Simulation summary

r2SCAN meta-GGA gives Li6O4Zn (space group P42/nmc) a theoretical Eg of 4.34 eV.
r2SCAN meta-GGA gives B2Cu2S5Zn (space group C2) a theoretical density of 4.12 g/cm³, an energy relative to competing phases of 38 meV/atom and an atomisation energy per atom of 4.16 eV/atom.